compound  space group  system  functional  binding energy from the Fermi level [eV]  binding energy shift [eV]  initial state part of the shift [eV]  screening part of the shift [eV]
Rh₄Zn₂GaGe  P4/mmm  Rh 3d core level, reference: rhodium, in space group 225  r2SCAN  307.13  -0.07  -0.43  0.36